First-principles data

Formula, Symmetry, Case, Method, Remark, Result
PtAl2 (platinum dialuminide), #225, "fluorite structure, (111)[-1-12] shear, other stress components relaxed", DFT-r2SCAN, -, "minimum phonon frequency over q-points commensurate with a small supercell at a shear strain of 7% (excluding acoustic modes at Γ, imaginary given as negative) 1.26 THz; minimum phonon frequency over q-points commensurate with a small supercell at a shear strain of 8.8% (excluding acoustic modes at Γ, imaginary given as negative) 0.43 THz"
Hf (hafnium), #194, [2-1-10] tensile deformation with full transverse and shear relaxation, DFT-r2SCAN, -, "lowest phonon frequency at 6.2% tensile strain (small-supercell wavevectors, translational modes excluded, negative if imaginary) 0.93 THz"
Al3Sc (scandium trialuminide), #221, "L1_2 structure, under hydrostatic tension", DFT-r2SCAN, -, "lowest phonon frequency on a small supercell's q-grid at mean linear strain ε = 8% (zone-centre acoustic modes omitted, negative for an unstable mode) 2.83 THz; lowest phonon frequency on a small supercell's q-grid at mean linear strain ε = 10% (zone-centre acoustic modes omitted, negative for an unstable mode) 1.90 THz"
NbAl3 (niobium trialuminide), #139, "D022 structure, uniaxial tension along [100] at a constant hydrostatic pressure of 4 GPa, all other stress components relaxed, stress and strain measured from the hydrostatic state", DFT-r2SCAN, -, "lowest phonon frequency at 10% tensile strain (small-supercell wavevectors, translational modes excluded, negative if imaginary) 3.26 THz; lowest phonon frequency at 12.5% tensile strain (small-supercell wavevectors, translational modes excluded, negative if imaginary) 2.65 THz"
AlN (aluminum nitride), #216, pure shear stress on the (111) plane in the [-1-12] direction, DFT-r2SCAN, -, "minimum phonon frequency over q-points commensurate with a small supercell at a shear strain of 14% (excluding acoustic modes at Γ, imaginary given as negative) 6.04 THz; minimum phonon frequency over q-points commensurate with a small supercell at a shear strain of 17.5% (excluding acoustic modes at Γ, imaginary given as negative) 5.60 THz"
Be (beryllium), #194, pure shear stress on the (0001) plane in the [2-1-10] direction, DFT-r2SCAN, -, "minimum phonon frequency over q-points commensurate with a small supercell at a shear strain of 15.8% (excluding acoustic modes at Γ, imaginary given as negative) 8.92 THz"
ScN (scandium nitride), #225, [100] tensile deformation with full transverse and shear relaxation, DFT-r2SCAN, -, "lowest phonon frequency at 2.5% tensile strain (small-supercell wavevectors, translational modes excluded, negative if imaginary) 4.82 THz"
Mo3Si (trimolybdenum silicide), #223, "Cr3Si-type phase, stretched in the [100] direction under uniaxial stress conditions", DFT-r2SCAN, -, "lowest phonon frequency at 15% tensile strain (small-supercell wavevectors, translational modes excluded, negative if imaginary) 1.89 THz; lowest phonon frequency at 17.5% tensile strain (small-supercell wavevectors, translational modes excluded, negative if imaginary) 0.83 THz"
ZnO (zinc oxide), #186, "wurtzite, uniaxial tension along [2-1-13], all other stress components relaxed", DFT-r2SCAN, -, "lowest phonon frequency at 17.5% tensile strain (small-supercell wavevectors, translational modes excluded, negative if imaginary) 1.62 THz"
TaAl3 (tantalum trialuminide), #139, "D0₂₂, ideal shear in the (110)[1-11] system, relaxed (other stresses zero)", DFT-r2SCAN, -, "minimum phonon frequency over q-points commensurate with a small supercell at a shear strain of 14% (excluding acoustic modes at Γ, imaginary given as negative) 2.50 THz; minimum phonon frequency over q-points commensurate with a small supercell at a shear strain of 17.5% (excluding acoustic modes at Γ, imaginary given as negative) 1.49 THz"
WC (tungsten carbide), #187, "WC-type phase, stretched in the [10-11] direction under uniaxial stress conditions", DFT-r2SCAN, -, "lowest phonon frequency at 10% tensile strain (small-supercell wavevectors, translational modes excluded, negative if imaginary) 3.76 THz"
Cu (copper), #225, pure shear stress on the (001) plane in the [110] direction, DFT-r2SCAN, past the first instability in r2SCAN, "minimum phonon frequency over q-points commensurate with a small supercell at a shear strain of 14% (excluding acoustic modes at Γ, imaginary given as negative) 1.54 THz"